Simulation summary

[HSE06 on r2SCAN geometries] OH/H-terminated Si(100)-(2×1) (one of each per dimer, all OH on the same side of the row) after replacement of 2.5 OH per nm² by F, recoil ejection of F from the surface, F atom 0.60 Å below the topmost atom, with 1 F-Si bond to the surface, recoil along the outward surface normal, 1.18 nm² cell, 0 K (remark: the same calculation in r2SCAN missed its lab check on differences between elements' cohesive energies): ΔE for removal of neutral F to infinity (all atoms frozen) = 5.68 eV
[r2SCAN+rVV10] antipolar orthorhombic (Pbca) ZrO2 with Ce on 12.5% of the cation sites, with the dopants clustered on neighbouring sites, fully relaxed Zr28Ce4O64 supercell: crystal volume per cation-sublattice site = 34.58 Å3